Compound & Symmetry & System & Method & Result \\
\hline
PbCu2SiTe4 & I222 & on the lattice of BaCu2SiTe4 & DFT-HSE06 & calculated lowest direct band-gap energy E$_{dir}$ 1.171 eV; median energy of optical transitions 3.670 eV \\
USn & Pm$\bar{3}$m & - & DFT-PBEsol & average volume per atom 24.9 A^3/atom \\
Nb$_{4}$W$_{5}$Co & P4/mmm & - & DFT-PBEsol & optical reflectance for 589 nm light 62.10 %; real refractive index (589 nm) 3.064; imaginary refractive index (589 nm) 3.977; real refractive index (193 nm) 1.134; imaginary refractive index (193 nm) 3.101 \\
HgCr$_{2}$O$_{4}$ & I4$_{1}$/amd & -1% (100) biaxial strain & HISS & calculated VBM–CBM gap 3.82 eV \\
layered hexagonal MgMoN$_{2}$ & - & - & QSGW & calculated lowest direct band-gap energy E$_{dir}$ 2.385 eV \\
Cd$_{6}$S$_{2}$Se$_{3}$Te & Pm & ε = +1.6% along [001], all other strain components zero & GLLB-SC & average electron effective mass 0.10 m0 \\
Rh2CoBi & I4/mmm & spins up-up-down & PBEsol+SOC & calculated VBM–CBM gap 0.00 eV \\
BaCaMn4P4 & Pm & - & DFT-r2SCAN & average DOS within approximately ±0.2 eV of the Fermi level 0.508 states/eV per atom; spin polarisation near the Fermi level 3.15 %; maximum local spin moment 4.050 Bohr magnetons \\